Simulation summary

crystal & symmetry & theory & ε(0) \\
\hline
MgNaBO3 & P-1, #2 & DFT-PBEsol & 6.8 \\